Computed values

Calculations on the (110) surface of RuIr4Co3 (space group P4/mmm) (5.6 Å film) with vdW-DF-cx (remark: doubtful) yield a work function of 4.9 eV.
Calculations on the (001) surface of Mo4AlS8 (space group I-4m2) (14.5 Å film) with r2SCAN (remark: doubtful) yield a work function of 5.2 eV.